DFT results

1. amorphous InGaZnO$_{4}$, hydroxyl's O at interstitial H (charge +1): r2SCAN with a full core hole (remark: such values missed their lab check; a learned potential made the glass; some sites aren't minima in HSE06; some sites include a lasting rearrangement of the glass) O K-edge absorption onset averaged over the 11 sites bonded to 1 In and 2 Zn (0.25 Mb threshold, 1 eV broadening, calibrated to the measured ZnO peak) 533.68 eV, centroid of the O K-edge X-ray absorption spectrum between 528 and 548 eV, broadened by 1 eV, aligned to the experimental peak of ZnO and averaged over 61 sites 539.42 eV, spectral centre of mass of the O K-edge absorption (528 to 548 eV, 1 eV smearing, calibrated using the measured peak of ZnO, minimum among 61 sites) 538.96 eV, maximum over 61 sites of the intensity-weighted mean energy of the O K-edge absorption in the 528–548 eV range, with 1 eV broadening and calibration to the measured ZnO peak 540.09 eV, 1σ scatter in the centre of gravity of the oxygen K-edge absorption among 61 sites 0.24 eV, centroid of the O K-edge X-ray absorption spectrum from 528 to 548 eV, broadened by 1 eV, aligned to the experimental peak of ZnO and averaged over the 4 O sites coordinated by 1 Ga and 1 Zn 539.35 eV